Calculated properties

rutile germanium(IV) oxide, oxygen divacancy (V_O–V_O), charge +1, spin 1/2, about C2h symmetry, nucleus: O with 3 Ge at 1.87 to 1.88 Å, 4.36 Å from the atom with the most spin, mean of 4 alike
functional: HSE06
¹⁷O HFC principal value Aii (lowest in magnitude): -4.27 MHz
¹⁷O A-tensor eigenvalue of intermediate magnitude: -4.31 MHz
largest-magnitude principal value of the ¹⁷O hyperfine tensor: -6.53 MHz
core contribution to the ¹⁷O Fermi contact term: 0.46 MHz

anatase (titanium(IV) oxide), Ti-site vanadium, charge 0, spin 1/2, about Cs symmetry, nucleus: O with 1 V at 1.77 Å and 2 Ti at 2.05 to 2.07 Å, 1.77 Å from the atom with the most spin
functional: HSE06
¹⁷O HFC principal value Aii (lowest in magnitude): 4.72 MHz
¹⁷O A-tensor eigenvalue of intermediate magnitude: 7.81 MHz
largest-magnitude principal value of the ¹⁷O hyperfine tensor: 11.6 MHz
core contribution to the ¹⁷O Fermi contact term: -6.62 MHz